r²SCAN on r²SCAN+rVV10 geometries predicts that an O atom (in ClHOTi; bonded to H and Ti; accepting an H bond from O, donating an H bond to O) of the adsorbed product of the step (O)2TiCl2* + H2O → (O)2TiCl(OH)* + HCl (earlier: TiCl4 binds at O-H and loses Cl as HCl, then the grafted group loses Cl as HCl to another O-H) on TiO2(001) (anatase, hydroxylated, terminal OH at 4.7 nm⁻²) (areal coverage of 0.78 per square nanometer) (remark: the real surface's full reconstruction is left out; the product may have lower forms) has a Bader charge on O in the ground state of -1.21 e, a QTAIM charge of O in the presence of the core hole, including the hole's charge of -0.75 e and a change in adsorbate Bader electron population from the ground state to the core-hole state (overestimates electron transfer) of 0.30. r2SCAN gives a defect pair of Ga substituting for Mg and an O-site vacancy (Ga_Mg–V_O) in rock-salt MgO (charge -1, atom: O with 5 Mg at 1.96 to 2.09 Å and 1 Ga at 2.49 Å, 2.5 Å from the defect) (remark: leaves out electrons in basins with no nucleus) a ground-state Bader charge of O of -1.64 e and a Δq_Bader(O) relative to the pristine bulk of 0.03 e. r²SCAN on r²SCAN+rVV10 geometries gives a surface O atom (bonded to Ga and In, and to Zr of the adsorbate; 0.4 Å below the adsorbate-free surface's top heavy atom) beside the adsorbed product of the step O-Zr(C5H5)(NMe2)2* + H2O → O-Zr(C5H5)(NMe2)(OH)* + HNMe2 (earlier: ZrCp(NMe2)3 binds at O-H and loses NMe2 as HNMe2) on amorphous InGaZnO4 with 6.9 OH per nm² (coverage 0.86 per nm²) (remark: one small patch, and a learned potential made the glass; the surface is metastable, as it has a lower form; the product may have lower forms) a Bader charge on O in the ground state of -1.28 e and a QTAIM charge of O in the presence of the core hole, including the hole's charge of -0.79 e. r2SCAN predicts that Sc on Hf's site next to Sn on Hf's site in monoclinic HfO2 [P21/c] (charge -1) has a Q_O (Bader, single atom at r = 3.2 Å from the defect centre) of -1.30 e, a q_Bader(O) averaged over 3 atoms 3.9 Å from the defect center of -1.31 e and a Q_O (Bader, single atom at r = 4.1 Å from the defect centre) of -1.35 e. r²SCAN on r²SCAN+rVV10 geometries gives a surface O atom (bonded to H and Si, and to Fe of the adsorbate; donating an H bond to O; 0.3 Å below the adsorbate-free surface's top heavy atom) beside the adsorbed product of the step Fe(CO)5 → Fe(CO)4* + CO on low-cristobalite SiO2 (101) facet terminated by single silanols at 4.9/nm² (areal coverage of 0.61 per square nanometer) (remark: the product may have lower forms) a Bader charge on O in the ground state of -1.45 e. r²SCAN on r²SCAN+rVV10 geometries predicts that a surface O atom (bonded to 5 La; 3.2 Å below the adsorbate-free surface's top heavy atom) beside the adsorbed product of the step O-H* + O-Hf(C5H5)(NMe2)2* → (O)2Hf(C5H5)(NMe2)* + HNMe2 (earlier: HfCp(NMe2)3 binds at O-H and loses NMe2 as HNMe2) on hydroxyl-terminated hexagonal La2O3(0001) with a surface OH density of 10.0 nm⁻² (areal coverage of 0.83 per square nanometer) (remark: one of several forms of this termination; the surface is metastable, as it has a lower form; the product may have lower forms; a little less sure, as it converged slowly) has a QTAIM charge of O in the presence of the core hole, including the hole's charge of -0.85 e. r2SCAN predicts that a defect pair of La substituting for Al and La substituting for Al (La_Al–La_Al) in α-Al2O3 [R-3c] (charge 0, atom: O with 4 Al at 1.89 to 2.12 Å and 1 La at 2.85 Å, 2.8 Å from the defect) has a ground-state Bader charge of O of -1.67 e and a Δq_Bader(O) relative to the pristine bulk of 0.00 e. r2SCAN gives a defect pair of Hf substituting for Ga and H in an interstitial position (Hf_Ga–H_i) in monoclinic Ga2O3 (q = 0, 6-fold coordinated Ga site, host Ga–O bond lengths 1.94–2.07 Å) a q_Bader(O) averaged over 2 atoms 5.3 Å from the defect center of -1.31 e.